Calculated properties

Task: estimate the r²SCAN result for In6As5P (space group P31m) (remark: doubtful: the gap is so narrow that the bands may be inverted).
Answer: mean electron effective mass 0.02 m_e

Task: estimate the N12 result for an isolated sheet of HfIn2Se3 (space group P2_1/m) (layer count 1).
Answer: mean electron effective mass 0.50 m_e